Calculated properties

Formula & Space group & Functional & Formation energy [eV/atom] & lab value \\
\hline
hexagonal SrMoN$_2$ & P6$_3$/mmc & DFT-r2SCAN & -0.78 & - \\
Li2MnF4 & C2/m & PBE+U & -3.09 & - \\
rock salt HgTe & - & DFT-r2SCAN & -0.05 & HgTe (F-43m): formation enthalpy -7.6 kcal/mol (298 K) \\
tetragonal Cu$_2$SnBr$_2$F$_4$ & I4/mmm & r²SCAN+rVV10 & -1.58 & - \\
KCaBiI6 & R3 & vdW-DF-cx & -1.00 & - \\
Ba3V2S8 & R-3m & DFT-PBE & -1.21 & - \\
cubic Ba$_2$CrWO$_6$ & Fm-3m & DFT-r2SCAN & -2.78 & - \\
orthorhombic VBr$_2$Cl & Fddd & DFT-r2SCAN & -1.33 & - \\
MnTi3O6 & P1 & r²SCAN+U & -2.98 & - \\
AgS2Cl6 & P-1 & r²SCAN+rVV10 & -0.38 & - \\
monoclinic LiAg$_3$Ru$_2$O$_6$ & C2/m & DFT-PBE & -0.80 & - \\
tetragonal MgZnGe$_2$P$_4$ & I-4 & r²SCANh & -0.34 & - \\
orthorhombic BaSiO$_3$ & Pnma & DFT-r2SCAN & -3.22 & BaSiO3 (P212121): formation enthalpy -1618 kJ/mol, or -3.3539 eV/atom (298 K) \\
triclinic NaMn(CO$_3$)$_2$ & P-1 & r²SCAN+U & -1.81 & - \\
LiMoO2 & P-1 & DFT-r2SCAN & -2.11 & - \\
Mg3P2 & P-3m1 & r²SCAN+rVV10 & -0.78 & Mg3P2 (Ia-3): formation enthalpy -464 kJ/mol, or -0.962 eV/atom (298 K) \\
monoclinic MnThI$_6$ & C2 & r²SCAN+U+rVV10 & -1.17 & - \\
trigonal RbAu$_3$S$_2$ & P-3m1 & DFT-r2SCAN & -0.53 & - \\
Ru2TlGe2 & I4/mmm & DFT-r2SCAN & 0.05 & - \\
tetragonal Fr$_2$PdBr$_4$ & I4/mmm & r²SCAN+rVV10 & -1.32 & - \\
tetragonal AgGaTe$_2$ & P-4m2 & r²SCAN+rVV10 & -0.27 & AgGaTe2 (I-42d): formation enthalpy -140.2 kJ/mol \\
triclinic Li$_2$Fe$_3$O$_5$ & P1 & r²SCAN+U & -1.83 & - \\
tetragonal Mo$_9$P & I4/mmm & DFT-PBE & 0.69 & - \\
tetragonal Mo$_4$NiSiB$_2$ & I4/mcm & DFT-PBE & -0.38 & - \\
orthorhombic Ta$_4$Os$_2$B$_3$ & Pmma & DFT-PBE & -0.52 & - \\
orthorhombic LiSr$_2$AlO$_4$ & Cmc2$_1$ & DFT-PBE & -2.66 & - \\
Na2O2 & P-62m & DFT-HSE06 & -1.06 & formation enthalpy -510.9 kJ/mol (298 K) \\
orthorhombic Mn$_3$Ir$_4$ & Cmmm & DFT-r2SCAN & -0.39 & - \\
trigonal Sc$_2$O$_2$S & P-3m1 & DFT-r2SCAN & -3.34 & Sc2O2S (hexagonal, P63/mmc): formation enthalpy -1828 kJ/mol, or -3.789 eV/atom (298 K) \\
orthorhombic KMnHO & Pca2$_1$ & r²SCAN+rVV10 & -1.13 & - \\
monoclinic Fe$_3$CrO$_6$ & Cm & DFT-r2SCAN & -1.83 & - \\
hexagonal Hf$_4$S & P6$_3$/mmc & r²SCAN+rVV10 & -0.68 & - \\